one added water molecule (whole or as two hydroxyls) in amorphous InGaZnO4 of low density (5.24 g/cm³), mean over sites beside voids, Fermi level at the conduction band minimum, against water vapour | HSE06 (remark: a learned potential made the glass; not checked against measurements, and a related check on crystals missed; without dispersion) | formation energy (charge 0, as two hydroxyls) -1.03 eV | formation energy (charge 0, as a whole molecule) -0.75 eV
SiH adsorbed on the Ru(10-15) surface | rev-vdW-DF2 (remark: this method missed its lab check) | formation energy relative to SiH$_{4}$(g) and H$_{2}$(g) -2.53 eV
Mo(CH$_{3}$C(CH$_{2}$)(CH$_{3}$)N)/Mo(111) | RPBE//rev-vdW-DF2 (remark: the same calculation in rev-vdW-DF2 missed its lab check) | formation energy ΔE$_{f}$ with respect to solid molybdenum and gaseous CH$_{4}$, NH$_{3}$ and H$_{2}$ 3.67 eV